Relaxed structures from a DFT study of Re on Si's site at the Lomer edge dislocation in Si (Fd-3m)

They can include metastable forms and reference structures, such as a clean host or a free molecule. Learned potentials proposed many of the starting structures, and made any amorphous part.

The defect in the dipole's cell (ReSi559, net moment 1 μB), relaxed in r2SCAN:
560
Lattice="19.118 -19.3038 -1.9265 19.1181 19.3038 1.9234 0 0 15.3992" pbc="T T T"
Si 19.156 -17.242 -0.002
Si 21.188 -15.865 -0.002
Si 17.327 -15.846 -0.002
Si 15.881 -11.682 0
Si 19.617 -11.741 -0.002
Si 23.463 -11.732 -0.003
Si 12.086 -11.609 0
Si 25.446 -10.369 -0.003
Si 14.013 -10.33 -0.001
Si 17.772 -10.32 -0.001
Si 21.544 -10.347 -0.002
Si 8.274 -6.467 -0.001
Si 12.116 -6.469 -0.002
Si 15.82 -6.32 -0.001
Si 19.535 -6.19 -0.002
Si 23.403 -6.163 -0.003
Si 27.357 -6.035 -0.003
Si 31.279 -6.037 -0.003
Si 10.196 -5.234 -0.001
Si 6.493 -5.016 -0.001
Si 13.9 -5.021 -0.001
Si 17.576 -4.823 -0.001
Si 21.403 -4.801 -0.002
Si 25.298 -4.737 -0.003
Si 33.341 -4.742 -0.003
Si 29.319 -4.572 -0.004
Si 9.008 -1.238 -0.002
Si 11.392 -1.24 -0.001
Si 5.41 -0.76 0
Si 14.992 -0.762 -0.001
Si 1.536 -0.704 0.001
Si 18.875 -0.703 0.002
Si 35.9 -0.664 -0.001
Si 22.765 -0.644 0.01
Si 31.971 -0.561 -0.008
Si 26.713 -0.502 0.009
Si 18.846 -18.591 1.924
Si 17.551 -14.49 1.92
Si 21.38 -14.495 1.922
Si 19.51 -13.111 1.921
Si 23.386 -13.136 1.921
Si 15.798 -12.996 1.921
Si 10.192 -9.01 1.921
Si 14.03 -9.033 1.918
Si 17.778 -8.983 1.923
Si 21.549 -8.954 1.922
Si 25.449 -8.933 1.922
Si 29.315 -8.928 1.922
Si 8.263 -7.742 1.923
Si 12.123 -7.746 1.922
Si 15.877 -7.64 1.922
Si 19.625 -7.56 1.922
Si 23.47 -7.567 1.922
Si 27.378 -7.483 1.922
Si 10.198 -3.988 1.923
Si 6.588 -3.715 1.924
Si 13.811 -3.719 1.923
Si 17.396 -3.462 1.922
Si 21.232 -3.427 1.923
Si 25.181 -3.338 1.922
Si 33.468 -3.346 1.923
Si 29.328 -3.111 1.922
Si 8.511 -2.471 1.923
Si 11.889 -2.475 1.923
Si 4.988 -2.094 1.925
Si 15.411 -2.098 1.922
Si 19.21 -2.055 1.922
Si 23.08 -2.015 1.92
Si 35.57 -2.019 1.923
Si 27.077 -1.891 1.917
Si 31.575 -1.899 1.923
Si 7.935 1.899 1.923
Si 12.464 1.897 1.923
Si 3.92 2.027 1.924
Si 16.487 2.027 1.923
Si 20.39 2.073 1.921
Si 34.429 2.104 1.922
Si 24.238 2.155 1.913
Si 30.85 2.503 1.93
Si 10.197 3.112 1.923
Si 6.034 3.345 1.923
Si 14.364 3.343 1.923
Si 18.335 3.444 1.922
Si 22.204 3.503 1.921
Si 28.762 3.527 1.927
Si 32.809 3.725 1.925
Si 25.758 3.95 1.896
Si 8.256 7.484 1.923
Si 12.133 7.482 1.923
Si 16.041 7.57 1.923
Si 19.882 7.571 1.923
Si 23.604 7.648 1.923
Si 27.372 7.748 1.921
Si 10.195 8.925 1.924
Si 14.06 8.934 1.924
Si 17.956 8.96 1.924
Si 21.717 9.004 1.923
Si 25.456 9.02 1.922
Si 29.305 9.008 1.922
Si 23.683 13.002 1.922
Si 16.114 13.136 1.924
Si 19.976 13.116 1.923
Si 18.112 14.502 1.923
Si 21.929 14.494 1.923
Re 26.924 1.903 1.998
Si 29.181 5.046 3.72
Si 19.193 -17.246 3.848
Si 21.21 -15.864 3.848
Si 17.381 -15.843 3.848
Si 15.877 -11.685 3.845
Si 19.615 -11.742 3.845
Si 23.463 -11.733 3.846
Si 12.064 -11.636 3.798
Si 25.446 -10.369 3.846
Si 10.194 -10.288 3.848
Si 13.996 -10.349 3.822
Si 17.769 -10.321 3.846
Si 21.543 -10.347 3.845
Si 8.275 -6.467 3.848
Si 12.116 -6.471 3.846
Si 15.82 -6.321 3.845
Si 19.535 -6.191 3.847
Si 23.403 -6.163 3.847
Si 27.357 -6.035 3.847
Si 31.28 -6.037 3.847
Si 10.197 -5.235 3.848
Si 6.494 -5.016 3.849
Si 13.9 -5.022 3.847
Si 17.576 -4.824 3.846
Si 21.403 -4.802 3.846
Si 25.298 -4.736 3.845
Si 33.341 -4.741 3.849
Si 29.32 -4.573 3.847
Si 9.01 -1.238 3.848
Si 11.394 -1.241 3.848
Si 5.411 -0.76 3.849
Si 14.995 -0.761 3.846
Si 1.54 -0.704 3.848
Si 18.878 -0.703 3.844
Si 35.908 -0.664 3.846
Si 22.777 -0.636 3.826
Si 26.722 -0.485 3.815
Si 7.547 0.548 3.848
Si 12.855 0.546 3.848
Si 3.602 0.672 3.849
Si 16.807 0.671 3.846
Si 20.697 0.718 3.842
Si 34.096 0.758 3.85
Si 28.255 1.275 3.842
Si 10.195 4.573 3.848
Si 6.163 4.743 3.848
Si 14.225 4.74 3.848
Si 18.12 4.809 3.847
Si 32.985 5.019 3.844
Si 8.229 6.035 3.848
Si 12.159 6.034 3.848
Si 16.116 6.168 3.848
Si 19.979 6.201 3.845
Si 31.11 6.347 3.794
Si 25.456 10.302 3.848
Si 14.061 10.369 3.849
Si 17.958 10.35 3.849
Si 16.039 11.735 3.849
Si 23.614 11.69 3.848
Si 12.134 11.819 3.848
Si 19.876 11.751 3.849
Si 22.119 15.849 3.848
Si 18.292 15.871 3.849
Si 20.309 17.255 3.848
Si 31.993 -0.57 3.858
Si 24.609 0.802 3.856
Si 30.594 1.245 3.877
Si 21.939 4.83 3.857
Si 25.58 5.097 3.892
Si 23.651 6.359 3.865
Si 27.405 6.479 3.851
Si 21.721 10.334 3.85
Si 18.847 -18.589 5.774
Si 17.573 -14.485 5.773
Si 21.39 -14.494 5.772
Si 19.525 -13.106 5.773
Si 23.393 -13.134 5.772
Si 15.824 -12.986 5.778
Si 10.198 -9.009 5.773
Si 14.022 -9.047 5.753
Si 17.777 -8.985 5.771
Si 21.548 -8.955 5.771
Si 25.449 -8.934 5.771
Si 29.314 -8.928 5.771
Si 8.266 -7.743 5.773
Si 12.127 -7.745 5.772
Si 15.87 -7.649 5.763
Si 19.624 -7.561 5.771
Si 23.469 -7.568 5.77
Si 27.378 -7.484 5.771
Si 10.199 -3.989 5.773
Si 6.588 -3.714 5.773
Si 13.813 -3.719 5.771
Si 17.396 -3.465 5.771
Si 21.237 -3.418 5.763
Si 25.187 -3.322 5.759
Si 33.471 -3.348 5.778
Si 29.328 -3.111 5.772
Si 8.512 -2.472 5.772
Si 11.889 -2.476 5.773
Si 4.989 -2.093 5.774
Si 15.412 -2.097 5.771
Si 19.208 -2.053 5.77
Si 23.086 -1.998 5.759
Si 35.569 -2.015 5.772
Si 27.089 -1.868 5.761
Si 31.578 -1.905 5.782
Si 7.939 1.899 5.773
Si 12.457 1.895 5.772
Si 3.935 2.025 5.774
Si 16.463 2.022 5.772
Si 20.323 2.055 5.77
Si 24.127 2.114 5.781
Si 34.514 2.099 5.773
Si 27.617 2.43 5.792
Si 31.013 2.497 5.794
Si 10.197 3.111 5.773
Si 6.042 3.345 5.773
Si 14.352 3.342 5.773
Si 18.303 3.438 5.771
Si 22.129 3.464 5.774
Si 25.724 3.729 5.77
Si 32.93 3.736 5.782
Si 29.286 3.975 5.752
Si 8.256 7.483 5.773
Si 12.133 7.482 5.773
Si 16.041 7.57 5.773
Si 19.884 7.567 5.773
Si 23.603 7.653 5.792
Si 27.387 7.755 5.774
Si 10.195 8.925 5.773
Si 14.06 8.933 5.773
Si 17.958 8.958 5.773
Si 21.714 9.006 5.78
Si 25.461 9.017 5.771
Si 23.683 13.002 5.773
Si 16.114 13.137 5.775
Si 19.976 13.117 5.775
Si 18.112 14.503 5.774
Si 21.929 14.494 5.774
Si 19.194 -17.246 7.699
Si 21.212 -15.864 7.698
Si 17.384 -15.84 7.699
Si 15.891 -11.676 7.703
Si 19.623 -11.738 7.699
Si 23.466 -11.731 7.697
Si 12.111 -11.572 7.699
Si 25.448 -10.368 7.697
Si 10.195 -10.288 7.698
Si 14.034 -10.306 7.699
Si 17.78 -10.315 7.701
Si 21.548 -10.343 7.698
Si 8.278 -6.468 7.698
Si 12.123 -6.468 7.695
Si 15.812 -6.336 7.697
Si 19.536 -6.189 7.693
Si 23.404 -6.158 7.69
Si 27.356 -6.035 7.696
Si 31.279 -6.038 7.697
Si 10.2 -5.236 7.697
Si 6.496 -5.016 7.697
Si 13.904 -5.02 7.696
Si 17.57 -4.833 7.695
Si 21.403 -4.795 7.69
Si 25.301 -4.73 7.688
Si 33.342 -4.744 7.701
Si 29.318 -4.575 7.696
Si 9.008 -1.24 7.698
Si 11.391 -1.243 7.698
Si 5.412 -0.76 7.699
Si 14.985 -0.765 7.697
Si 1.539 -0.704 7.699
Si 18.857 -0.711 7.696
Si 22.736 -0.661 7.694
Si 35.902 -0.663 7.698
Si 26.675 -0.548 7.701
Si 31.963 -0.544 7.7
Si 7.548 0.548 7.698
Si 12.849 0.545 7.698
Si 3.603 0.672 7.699
Si 16.793 0.668 7.697
Si 20.667 0.71 7.696
Si 24.546 0.77 7.7
Si 34.094 0.769 7.699
Si 28.128 1.237 7.727
Si 30.507 1.246 7.707
Si 10.196 4.572 7.698
Si 6.168 4.743 7.698
Si 14.224 4.74 7.698
Si 18.119 4.808 7.697
Si 21.933 4.82 7.699
Si 25.613 5.03 7.695
Si 33.017 5.032 7.706
Si 29.297 5.219 7.688
Si 8.232 6.036 7.698
Si 12.16 6.034 7.698
Si 16.116 6.167 7.698
Si 19.981 6.198 7.698
Si 23.683 6.316 7.697
Si 27.395 6.478 7.696
Si 31.214 6.457 7.69
Si 17.959 10.349 7.699
Si 21.721 10.336 7.703
Si 25.46 10.3 7.697
Si 14.061 10.368 7.698
Si 16.04 11.734 7.699
Si 23.616 11.688 7.697
Si 12.134 11.819 7.698
Si 19.876 11.752 7.701
Si 18.292 15.874 7.698
Si 22.119 15.851 7.698
Si 20.309 17.257 7.697
Si 18.845 -18.59 9.623
Si 17.571 -14.485 9.625
Si 21.389 -14.494 9.623
Si 19.524 -13.106 9.623
Si 23.392 -13.134 9.622
Si 15.819 -12.991 9.626
Si 10.202 -9.002 9.619
Si 14.024 -9.046 9.644
Si 17.781 -8.98 9.626
Si 21.551 -8.95 9.622
Si 25.449 -8.932 9.621
Si 29.315 -8.928 9.621
Si 8.267 -7.742 9.623
Si 12.131 -7.74 9.621
Si 15.872 -7.647 9.633
Si 19.628 -7.554 9.623
Si 23.473 -7.56 9.621
Si 27.378 -7.484 9.621
Si 10.198 -3.99 9.623
Si 6.587 -3.715 9.623
Si 13.809 -3.722 9.623
Si 17.389 -3.469 9.62
Si 21.224 -3.431 9.621
Si 25.169 -3.344 9.621
Si 33.465 -3.342 9.623
Si 29.321 -3.116 9.621
Si 8.51 -2.473 9.622
Si 11.887 -2.477 9.623
Si 4.988 -2.094 9.624
Si 15.407 -2.099 9.622
Si 19.2 -2.059 9.621
Si 23.066 -2.016 9.621
Si 35.568 -2.016 9.623
Si 27.068 -1.908 9.619
Si 31.57 -1.894 9.624
Si 7.939 1.898 9.623
Si 12.454 1.895 9.623
Si 3.936 2.025 9.624
Si 16.457 2.022 9.622
Si 20.316 2.054 9.621
Si 24.113 2.104 9.624
Si 34.516 2.102 9.623
Si 27.619 2.478 9.636
Si 30.998 2.479 9.631
Si 10.196 3.111 9.623
Si 6.043 3.345 9.623
Si 14.35 3.342 9.623
Si 18.298 3.437 9.622
Si 22.124 3.462 9.623
Si 25.704 3.731 9.622
Si 32.919 3.725 9.627
Si 29.304 3.989 9.627
Si 8.258 7.484 9.623
Si 12.134 7.482 9.623
Si 16.042 7.569 9.623
Si 19.884 7.566 9.623
Si 23.614 7.63 9.621
Si 27.383 7.752 9.62
Si 10.196 8.925 9.623
Si 14.061 8.933 9.623
Si 17.959 8.958 9.623
Si 21.725 8.992 9.621
Si 25.459 9.015 9.621
Si 23.685 13.002 9.621
Si 16.115 13.135 9.626
Si 19.974 13.121 9.622
Si 18.11 14.505 9.623
Si 21.93 14.494 9.622
Si 19.19 -17.246 11.549
Si 21.208 -15.865 11.548
Si 17.377 -15.844 11.549
Si 19.616 -11.74 11.549
Si 23.463 -11.732 11.547
Si 25.446 -10.368 11.547
Si 10.2 -10.279 11.543
Si 17.77 -10.319 11.55
Si 21.544 -10.344 11.547
Si 8.275 -6.467 11.548
Si 12.117 -6.47 11.55
Si 27.356 -6.036 11.546
Si 31.28 -6.039 11.546
Si 10.197 -5.234 11.548
Si 6.494 -5.016 11.548
Si 13.9 -5.022 11.55
Si 17.576 -4.822 11.549
Si 33.341 -4.743 11.546
Si 29.319 -4.576 11.546
Si 9.007 -1.24 11.547
Si 11.39 -1.242 11.548
Si 5.411 -0.761 11.549
Si 14.984 -0.764 11.547
Si 1.538 -0.705 11.549
Si 18.856 -0.712 11.547
Si 22.736 -0.661 11.548
Si 35.9 -0.663 11.547
Si 26.674 -0.548 11.539
Si 31.96 -0.544 11.549
Si 7.547 0.548 11.548
Si 12.848 0.546 11.548
Si 3.602 0.672 11.549
Si 16.792 0.669 11.547
Si 20.666 0.71 11.547
Si 24.545 0.77 11.549
Si 34.092 0.768 11.547
Si 28.124 1.239 11.548
Si 10.196 4.572 11.548
Si 6.167 4.743 11.548
Si 14.224 4.74 11.548
Si 18.118 4.808 11.548
Si 21.933 4.82 11.547
Si 25.61 5.033 11.547
Si 8.232 6.035 11.548
Si 12.159 6.034 11.548
Si 16.115 6.167 11.548
Si 19.981 6.198 11.547
Si 23.681 6.318 11.545
Si 27.393 6.479 11.544
Si 17.959 10.348 11.548
Si 21.721 10.338 11.539
Si 25.461 10.302 11.545
Si 14.061 10.367 11.548
Si 16.041 11.732 11.549
Si 23.617 11.69 11.545
Si 12.134 11.818 11.548
Si 19.875 11.753 11.544
Si 18.291 15.874 11.549
Si 22.119 15.85 11.547
Si 20.308 17.256 11.548
Si 15.878 -11.683 11.554
Si 12.065 -11.635 11.602
Si 13.997 -10.348 11.575
Si 15.821 -6.32 11.552
Si 19.537 -6.188 11.55
Si 23.403 -6.16 11.55
Si 21.403 -4.796 11.551
Si 25.299 -4.734 11.552
Si 30.503 1.246 11.556
Si 33.01 5.025 11.552
Si 29.298 5.224 11.562
Si 31.215 6.46 11.556
Si 23.601 7.658 13.449
Si 18.841 -18.592 13.473
Si 17.551 -14.489 13.476
Si 21.38 -14.494 13.473
Si 19.511 -13.11 13.473
Si 23.386 -13.135 13.472
Si 15.797 -12.996 13.477
Si 10.192 -9.01 13.475
Si 14.03 -9.033 13.48
Si 17.778 -8.983 13.474
Si 21.548 -8.954 13.472
Si 25.449 -8.933 13.472
Si 29.314 -8.928 13.471
Si 8.263 -7.742 13.474
Si 12.122 -7.746 13.475
Si 15.877 -7.639 13.475
Si 19.625 -7.559 13.473
Si 23.469 -7.568 13.472
Si 27.378 -7.484 13.471
Si 10.198 -3.988 13.473
Si 6.586 -3.715 13.473
Si 13.811 -3.718 13.474
Si 17.396 -3.461 13.475
Si 21.234 -3.421 13.478
Si 25.185 -3.328 13.479
Si 33.468 -3.346 13.47
Si 29.325 -3.112 13.469
Si 8.51 -2.472 13.473
Si 11.888 -2.475 13.474
Si 4.987 -2.093 13.474
Si 15.411 -2.096 13.473
Si 19.208 -2.051 13.475
Si 23.082 -2.004 13.479
Si 35.568 -2.017 13.472
Si 27.086 -1.878 13.47
Si 31.573 -1.903 13.468
Si 7.938 1.898 13.473
Si 12.456 1.896 13.473
Si 3.933 2.025 13.474
Si 16.461 2.022 13.473
Si 20.32 2.055 13.473
Si 24.126 2.113 13.471
Si 34.508 2.099 13.474
Si 27.611 2.437 13.484
Si 30.993 2.485 13.479
Si 10.196 3.111 13.474
Si 6.041 3.345 13.473
Si 14.351 3.342 13.473
Si 18.302 3.438 13.473
Si 22.128 3.462 13.471
Si 25.719 3.735 13.473
Si 32.915 3.726 13.476
Si 29.279 3.979 13.496
Si 8.256 7.484 13.473
Si 12.133 7.482 13.473
Si 16.041 7.57 13.473
Si 19.884 7.568 13.471
Si 27.394 7.768 13.458
Si 10.195 8.925 13.473
Si 14.06 8.933 13.473
Si 17.958 8.958 13.473
Si 21.713 9.009 13.462
Si 25.461 9.019 13.471
Si 23.683 13.002 13.471
Si 16.115 13.136 13.472
Si 19.976 13.117 13.472
Si 18.112 14.503 13.473
Si 21.929 14.494 13.472
Si 25.589 5.128 15.333
Si 7.546 0.548 15.398
Si 12.854 0.546 15.398
Si 3.6 0.671 15.399
Si 16.804 0.67 15.398
Si 20.692 0.717 15.4
Si 24.596 0.784 15.389
Si 34.085 0.759 15.395
Si 30.536 1.234 15.397
Si 10.195 4.573 15.398
Si 6.163 4.743 15.398
Si 14.225 4.74 15.398
Si 18.121 4.81 15.398
Si 21.94 4.832 15.386
Si 32.983 5.02 15.406
Si 8.229 6.035 15.398
Si 12.159 6.034 15.398
Si 16.116 6.168 15.398
Si 19.98 6.202 15.399
Si 23.648 6.367 15.376
Si 27.416 6.497 15.379
Si 21.722 10.334 15.394
Si 25.456 10.302 15.396
Si 14.061 10.369 15.398
Si 17.958 10.35 15.397
Si 16.039 11.735 15.398
Si 23.614 11.69 15.396
Si 12.134 11.819 15.398
Si 19.877 11.751 15.397
Si 18.291 15.873 15.398
Si 22.118 15.85 15.398
Si 20.307 17.256 15.398
Si 28.179 1.305 15.471
Si 29.177 5.046 15.531
Si 31.108 6.346 15.453
